DFT results

| Formula | System | Functional | Remark | Core-level Co 2p3/2 binding energy (from the Fermi level, calibrated to one measured line) [eV] |
|---|---|---|---|---|
| adsorbate-free Co(0001) | surface Co atom (bonded to H and 9 Co; level with the adsorbate-free surface's top heavy atom; one of 2 alike) beside reacted MeSH (split into CH3S (on Co) and H (on Co)), coverage 1.19 per nm² | RPBE ΔSCF on r²SCAN+rVV10 geometries | its lab check passed, but had no case like this; its calibration, in a metal, may not carry over; other products may be lower; about the mean of a spin-split line | 778.16 |
| bare CoSi2(111) slab whose topmost trilayer is Si–Co–Si | surface Co atom (bonded to 7 Si, and to Hf of the adsorbate; 0.5 Å below the adsorbate-free surface's top heavy atom) beside intact adsorbed HfCl4, coverage 0.91 per nm² | RPBE ΔSCF on r²SCAN+rVV10 geometries | its lab check passed, but had no case like this; its calibration, in a metal, may not carry over; at best metastable, as a reacted form is lower | 778.75 |